First-principles data

MnTiN2 (space group I4_1/amd, tetragonal) / r2SCAN / reflectance dip wavelength: 490 nm / reflectivity at the dip wavelength: 25 %
Ca4PtN (space group C2/c, monoclinic) / r2SCAN / reflectance dip wavelength: 450 nm / reflectivity at the dip wavelength: 25 %